First-principles data

Within r2SCAN+rVV10 with HSE06 band edges, the ScNi2(100) (Fd-3m)/CdCN2(01-12) (R-3m) interface (remark: this method failed a lab check: a barrier's change between two metals on one substrate) is found to have an n-type Schottky barrier of 1.76 eV and a p-type Schottky barrier of 1.84 eV.
a TaN(100) (Fm-3m)/ScAuSn(110) (F-43m) junction was studied in r2SCAN+rVV10 (remark: this method failed a lab check: work of separation), where its work of separation W_sep equals 2.20 J m-2.
NaHoS2(0001) (R-3m)/SiC2N4(110) (Pn-3m), coincidence cell 2 was studied in r2SCAN+rVV10 with HSE06 band edges (remark: 4f levels left out), where its valence-band offset (film minus the substrate) equals 2.76 eV and its conduction-band offset (film minus the substrate) equals 0.307 eV.
Within r2SCAN+rVV10 with HSE06 band edges, the interface between Os(0001) and LiCl(110) is found to have an n-type Schottky barrier of 3.94 eV.
Within r2SCAN+rVV10, a Co(10-11) (P63/mmc)/MgBe2N2(10-11) (P-3m1) junction is found to have a shortest interfacial contact distance of 2.15 Å and an interface dipole Δ of 2.01 eV.
Within r2SCAN+rVV10, the 2D heterostructure ZrNI/MoSe2 is found to have an adhesion energy of 15.9 meV/Å^2, an interlayer distance d of 3.67 Å and an interface dipole Δ of -0.0760 eV.
a Ti(10-10) (P63/mmc)/BaZrN2(001) (P4/nmm) junction was studied in r2SCAN+rVV10 (remark: this method failed a lab check: work of separation), where its work of separation W_sep equals 2.05 J m-2.
Within r2SCAN+rVV10, ML GaTe in contact with Co(10-10) is found to have an unrelaxed work of adhesion of 1.04 J m-2, a monolayer–substrate separation of 2.26 Å, a WF of the contact of 4.82 eV and a change in vacuum level upon adsorption of the 2D material of -0.650 eV.